Within r2SCAN+rVV10, BiPtS3 (bismuth platinum sulfide) (P3) is found to have a mean atomic volume of 22.7 A^3/atom. Within r²SCAN, ZrMo2N4 (zirconium molybdenum nitride) (C2/c) is found to have a mean atomic volume of 11.6 A^3/atom. Within r²SCAN, Nb2Cr4C3 (niobium chromium carbide) (P-3m1) is found to have a mean atomic volume of 11.5 A^3/atom. Within r²SCAN, ZnBe6C2N2 (R-3m) is found to have a mean atomic volume of 7.2 A^3/atom. ZrSe4 (zirconium selenide) (P2_1/m) was studied in r2SCAN+rVV10, where its mean atomic volume equals 26.3 A^3/atom. Within r²SCAN, Y2(CN2)3 (C2/m) is found to have a mean atomic volume of 12.8 A^3/atom. Cu2MoO5 (copper molybdenum oxide) (C2/m) was studied in r2SCAN+U, where its mean atomic volume equals 13.3 A^3/atom. Within r2SCAN+rVV10, Bi2FeMoO7 (Cc) is found to have a mean atomic volume of 13.2 A^3/atom. LaCCl (C2/m) was studied in r2SCAN+rVV10, where its mean atomic volume equals 23.1 A^3/atom. W2MoO7 (tungsten molybdenum oxide) (P2_1) was studied in r2SCAN+U+rVV10, where its mean atomic volume equals 11.7 A^3/atom. La3Cu3MnO7 (R3m) was studied in r2SCAN+U, where its mean atomic volume equals 17.3 A^3/atom. Au2O3Se3S (P1) was studied in HSE06+D3, where its mean atomic volume equals 18.9 A^3/atom.